Calculated properties

* clean NiAl(110) slab, surface Al atom (bonded to 6 Ni and 4 Al, and to C of the adsorbate; level with the adsorbate-free surface's top heavy atom) beside reacted InMe3 (split into C2H6In (on Al and Ni) and CH3 (on Al and Ni)), coverage 1.08 per nm²: PBEsol ΔSCF on r2SCAN+rVV10 geometries (remark: its lab check passed, but had no case like this; other products may be lower) Al 2p3/2 CLS relative to the substrate component 0.25 eV
* gas-phase dissociative electron attachment e⁻ + SnF4(OMe2) → SnF3(OMe2)⁻ (as loosely held pieces) + F: B2GP-PLYP-D3(BJ)//ωB97X-D3(BJ) (remark: not checked against measurements) minimum energy thermochemically required for the reaction at 0 K 0.93 eV
* Co + Os system (two neutral atoms in free space), lowest electronic state found, relative to the separate atoms: scalar-relativistic ωB97M-V (remark: not checked against measurements) interaction energy at a separation of 0.35 Å 7346.4 eV, interaction energy at a separation of 0.4 Å 4956.5 eV, interaction energy at a separation of 0.45 Å 3459.6 eV, interaction energy at a separation of 0.5 Å 2481.6 eV, interaction energy at a separation of 0.6 Å 1330.2 eV, interaction energy at a separation of 0.7 Å 720.0 eV
* freestanding (-111)-oriented monoclinic Hf0.5Zr0.5O2 (P21/c) thin film with a thickness of 6 cation layers, Hf and Zr in alternate planes, bare, doped with 2 Y for Hf and 1 O vacancy per 44 Å² cell, dopants in the middle layers: r2SCAN+rVV10 (remark: not checked against measurements) solution energy relative to bixbyite Y2O3 and monoclinic HfO2 0.749 eV per Y, absolute difference in vacuum-level step between the doped and undoped films 0.43 eV
* TaSi2 (P6222), free-standing 0.44 nm thick (0001) film, 2 atomic layers: PBEsol + non-self-consistent spin-orbit coupling on rescaled r2SCAN geometries Fermi-level DOS per atom 0.551 states/(eV atom)
* clean RuAl(110) slab, C atom (in C10H9Ru; bonded to 2 C and Ru, and to Ru of the surface) of reacted RuCp2 (split into C10H9Ru (on Al and Ru) and H (on Ru)), coverage 1.00 per nm²: RPBE ΔSCF on r2SCAN+rVV10 geometries (remark: not checked against measurements; other products may be lower) C 1s XPS chemical shift vs. C bonded to H, 2 C and Ru in RuCp2 vapor with the work function of the adsorbate-free surface added -0.98 eV
* amorphous indium-gallium oxide (3:1 In:Ga), Ga atom (with a share of the trapped electrons; neighbours O at 1.82, 1.88 and 2.00 Å; H at 1.55 Å; nearest metal Ga at 2.76 Å; 1.55 Å from the defect) at an O vacancy holding one H (charge -1; as H on metal; the missing O was bonded to 1 In and 2 Ga; nearest metals Ga at 1.7 Å, Ga at 1.9 Å, In at 2.0 Å, In at 3.2 Å and Ga at 3.2 Å): r2SCAN ΔSCF (remark: not checked against measurements; a learned potential made the glass; it may ionize in a larger cell; metals trap two of the electrons, and in HSE06 such forms are almost never as stable as charge +1; without the cell's charged background, about 0.2 eV higher per unit of positive charge) core-electron binding energy shift ΔCEBE of Ga 2p from the Ga mean in the defect-free film -0.09 eV
* aluminum–ligand bond scission Al(N(CH3)2)F2* → AlF2* + N(CH3)2* on Al/Co-terminated CoAl(110): rev-vdW-DF2 stretched Al-N bond length in the TS geometry (bond breaking) 2.61 Å, imaginary frequency of the transition state (magnitude, rigid slab) 202 cm⁻¹, Bader charge on the adsorbate in the transition state (net) -0.36 e, ZPE difference between transition state and initial state -0.05 eV
* amorphous indium-zinc oxide (1:3 In:Zn), O atom (bonded to 5 Zn; to 4 Zn without the defect; 2.64 Å from the defect) at an O vacancy (charge 0; the missing O was bonded to 1 In and 3 Zn; nearest metals Zn at 1.7 Å, In at 1.9 Å, Zn at 1.9 Å, Zn at 2.2 Å and Zn at 3.0 Å): LAK on r2SCAN geometries (remark: such values missed their lab check; a learned potential made the glass; it may ionize in a larger cell) ¹⁷O NMR quadrupolar coupling parameter C_Q -2.74 MHz
* bulk CoCl2 (R-3m), etch reaction CoCl2(s) + CH3OH(g) → CoCl(OCH3)(g) + HCl(g): ωB97M-V//r2SCAN+rVV10 (remark: only r2SCAN+rVV10 has a lab check's verdict) overall reaction energy per atom removed 3.13 eV
* 4H-SiC (No. 186), O–C complex (O(i)–C(i)), 4H polytype, charge +1, spin 1/2, about Cs symmetry, nucleus: Si with 4 C at 1.86 to 1.88 Å, 2.76 Å from the atom with the most spin, mean of 2 alike: DD-PBE0 on HSE06 geometries net spin within the atom's Voronoi cell 0.038 electrons
* CuCl2(001), reaction Cu* + 2 Cl* + C2H6(g) → Cu vacancy + CuCl(C2H5)(g) + HCl(g) at a top Cu atom (originally bonded to 4 Cl), 1.67 nm² cell: rev-vdW-DF2//r2SCAN+rVV10 (remark: r2SCAN+rVV10 missed its lab check on which materials etch; a lower magnetic state may exist; its electronic state is in doubt) overall reaction energy per atom removed 4.07 eV